At the HSE06 level, monoclinic Rb2MgZn2Se4 [C2/m, #12] shows a calculated largest Eg near the Fermi energy of 2.912 eV and a calculated energy separation between the highest filled and lowest empty states of 2.912 eV.